{"compound": "orthorhombic TaCrGe", "space_group": "Pnma", "method": "r2SCAN", "germanium 4p occupation number per atom": 3.1, "normalized first moment of the occupied Ge 4p projected density of states about E_F [eV]": -4.12}
{"compound": "Ca2FeAl2Si3O13", "space_group": "P21/m", "method": "r2SCAN+U", "average Ca Bader charge [e]": 1.65, "average Fe Bader charge [e]": 1.97, "average Al Bader charge [e]": 2.60, "average Si Bader charge [e]": 3.32, "average O Bader charge [e]": -1.57}
{"compound": "tetragonal BaPbF4", "space_group": "P4/mmm", "method": "r2SCAN shifted to the HSE06 gap + SOC", "direct absorption edge (α = 1 μm⁻¹) [eV]": 6.08, "calculated absorption threshold measured from the band-gap energy [eV]": 1.08, "direct absorption edge (α = 10 μm⁻¹) [eV]": 6.23, "direct absorption coefficient at 589 nm [per μm]": 0.00, "ideal solar cell efficiency for a 0.5 μm thick absorber with direct absorption only [%]": 0.0}
{"compound": "hexagonal CmCl3", "space_group": "P63/m", "method": "r2SCAN", "⟨V_Bader⟩(Cm) [Å³]": 18.2, "mean Bader atomic volume of chlorine [Å³]": 26.3}
{"compound": "orthorhombic Mn3Al", "space_group": "Pmmm", "method": "r2SCAN", "ε_2^inter(0.5 eV)": 56, "ε_2^inter(0.75 eV)": 32, "ε_2^inter(1 eV)": 40, "ε_2^inter(1.25 eV)": 37, "ε_2^inter(1.5 eV)": 35, "ε_2^inter(2 eV)": 22}
{"compound": "BiPdScSe3", "space_group": "P21/m", "method": "r2SCAN+rVV10", "electron effective mass at 18° from the a axis [m₀]": 0.28, "electron effective mass along b [m₀]": 0.91, "electron effective mass at 18° from c* [m₀]": 1.9}
{"compound": "Pd4Pt4Sn", "space_group": "I4/mmm", "method": "r2SCAN", "ρλ product along the least favorable axis [×10⁻¹⁶ Ω m²]": 8.73}
{"compound": "monoclinic Ca2H3B5O11", "space_group": "C2", "method": "r2SCAN", "m_e* [m₀]": 0.62}
{"compound": "C4H8Br4Si", "space_group": "P-421c", "method": "r2SCAN+rVV10", "E(VB) − E(VB−1) [eV]": 0.00}
{"compound": "orthorhombic BiSc2RuO8", "space_group": "Cmmm", "method": "r2SCAN shifted to the HSE06 gap", "calculated absorption threshold measured from the band-gap energy [eV]": 0.00, "direct absorption edge (α = 10 μm⁻¹) [eV]": 2.46, "direct absorption coefficient at 589 nm [per μm]": 2.9, "ideal solar cell efficiency for a 0.5 μm thick absorber with direct absorption only [%]": 30.4}
{"compound": "trigonal CsCaAsI6", "space_group": "P312", "method": "r2SCAN+rVV10", "V_zz(Cs) [×10²¹ V/m²]": -4.12, "η of the EFG at Cs": 0.00, "Cs quadrupolar coupling magnitude [MHz]": 0.342, "highest Cs NQR frequency [MHz]": 0.073, "V_zz(Ca) [×10²¹ V/m²]": 0.45, "η of the EFG at Ca": 0.00}
{"compound": "PdCr(NH3)4O4", "space_group": "I41/amd", "method": "r2SCAN+rVV10 shifted to the HSE06 gap", "direct absorption edge (α = 1 μm⁻¹) [eV]": 4.09, "calculated absorption threshold measured from the band-gap energy [eV]": 0.05, "direct absorption edge (α = 10 μm⁻¹) [eV]": 4.51, "direct absorption coefficient at 589 nm [per μm]": 0.00, "ideal solar cell efficiency for a 0.5 μm thick absorber with direct absorption only [%]": 0.0}